DFT results

Zr2TaMoC4 [P1] was studied in BLYP, where its average DOS within approximately ±0.4 eV of the Fermi level equals 0.379 states/eV per atom. Within optPBE-vdW, the neutral H interstitial in BHf$_4$N$_2$ [Cmcm] (42-atom cell) (remark: doubtful: the average over energy may be far from the value at the Fermi level itself, and can even change the other way) is found to have an average DOS within approximately ±0.4 eV of the Fermi level of 0.345 states/eV per atom.